With optB88-vdW//rev-vdW-DF2, we obtain for CHCHCCH(O)CH2CH2CC_ads on iridium (100) (remark: the same calculation in rev-vdW-DF2 missed its lab check) a formation energy (against CH4(g), H2O(g) and H2(g)) of 6.21 eV.
Calculations on a Sc substitutional on Bi in BiSbTe3 in P2/m, No. 10 (ordered alloy, chemical potentials referenced to the elemental phases) with HSE06 (remark: an unsure finite-size correction; a hybrid suits this metal reservoir poorly; not checked against measurements) yield a formation energy with Fermi level in mid gap of -2.97 eV, a most stable charge with Fermi level in mid gap of 0.00 e and a formation energy with Fermi level at valence band top (charge 0) of -2.97 eV.
Calculations on TiO2 (α-PbO2 prototype, 12 f.u.) with 2 Zn-for-Ti and 4 Sb-for-Ti substitutions (lowest-energy configuration found, zero stress) with LDA (remark: the same calculation in r2SCAN+rVV10 missed its lab check; these methods wrongly put other TiO2 phases below rutile; the α-PbO2-type cell's phonons weren't tested) yield an energy relative to the rutile phase of -3.2 meV per formula unit.
Calculations on an O atom (bonded to 1 Zn at 1.96 Å and 2 In at 2.09 to 2.11 Å; 1.5 Å from the defect's centre; 2.3 Å into the amorphous InGaZnO4 from the interface) at a Ga vacancy with added H (charge -2; 3.0 Å into the amorphous InGaZnO4 from the interface) in a stack of non-crystalline SiO2 layer over a non-crystalline InGaZnO4 underlayer with r2SCAN ΔSCF on HSE06 geometries (remark: atoms' shifts narrowly missed their lab check; one small model of the interface; includes a wider rearrangement of the stack) yield a core-level O 1s binding-energy shift (relative to the mean line inside the amorphous InGaZnO4 without the defect) of -0.43 eV.
With HSE06+D3(BJ), we obtain for a near-interface V_O–N defect in an a-Al2O3/ML MoS2 stack (depth in a-Al2O3 = 1.5 Å, relative to interface 1) (remark: one site in one model; the glass itself may hold the carrier; includes a wider rearrangement of the stack; the defect moves or rebonds away from this site; its depth differs with its charge; this method missed its lab check) a transition level above valence band of monolayer MoS2 (+2/+1) of 0.31 eV.
With DD-r2SCAN, we obtain for a Cu substitutional on Ti in tetragonal SrTiO3 in I4/mcm, No. 140 (M_tot = 2 μ_B at q = -1, M_tot = 1 μ_B at q = -2) (remark: depends on the cell's size; may include a distortion of the host itself; such values missed their lab check) a relaxation energy (charge -1, from the geometry of charge -2) of 0.96 eV, a Huang Rhys factor (charge -1, from the geometry of charge -2) of 25, an effective phonon energy (charge -1, along the -1/-2 configuration coordinate) of 29 meV, a relaxation energy (charge -2, from the geometry of charge -1) of 1.02 eV, a Huang Rhys factor (charge -2, from the geometry of charge -1) of 26 and an effective phonon energy (charge -2, along the -1/-2 configuration coordinate) of 31 meV.
Calculations on a Ge dangling bond (backed by two Si and one Ge) with added NH2 near the interface of SiO2 on relaxed Si0.25Ge0.75(001) (within Si0.25Ge0.75, 1.4 Å from interface no. 1) with HSE06 (remark: one site in one model; the passivant also bonds to other atoms; its depth differs with its charge) yield a net spin moment (charge state 0) of 0.00 μB.
Calculations on an ordered monolayer of the thiol C18H38S (R-SH → RS* + ½ H2, R = octadecyl) on bare (100)-oriented ZrN surface (surface density 4.77 molecules per nm², 1 in each cell) with rev-vdW-DF2 (remark: this kind of calculation missed its lab check; such changes were mostly too negative) yield a change in work function on coating of 0.87 eV.
With rev-vdW-DF2, we obtain for an ordered monolayer of C6H6O (R-OH → RO* + H*, R = phenyl, H* on a surface anion) on unpassivated (110) face of rutile-structured SnO2 (surface density 2.33 molecules per nm², 1 in each cell) (remark: this kind of calculation missed its lab check; sensitive to the slab's thickness; such tilts were far too large) a tilt of the tails from the surface normal of 62 degrees.
Calculations on W(110) + 0.5 ML O (2×1, 3-fold hollow) + 14.2 Cl(ads) per nm² (1.13 nm^2 surface supercell) with r2SCAN+rVV10 (remark: a rebuilt layer, which a real surface needn't reach; from a provisional projection) yield a mean ICOHP of the intact back bonds to O, W before the modification (surface W bonded to 1 Cl of the added atoms) of -2.64 eV and a mean ICOHP of the intact back bonds to O, W after the modification (surface W bonded to 1 Cl of the added atoms) of -2.53 eV.
With HISS, we obtain for an O dangling bond (backed by one Ge) with added H near the interface of GeO2 on Ge(110) (depth in a-GeO2 = 1.6 Å, relative to interface 1) (remark: one site in one model; the defect moves or rebonds away from this site; its rebonding leaves an atom further out short of a bond; a lower structure may be missing; not checked against measurements) a passivation reaction energy (negative if exothermic) exchanging atoms with H2 molecules (Fermi level at mid-gap of Ge) of -1.59 eV.
Calculations on a Zn substitutional on Ta in TaN in P-6m2, No. 187 (chemical potentials bounded by the elemental phases or spontaneous vacancy formation, competing compounds not considered) with r²SCAN (remark: not checked against measurements) yield a solution energy (Ta-rich, Zn from bulk Zn) of 4.25 eV and a solution energy (N-rich, Zn from bulk Zn) of 1.59 eV.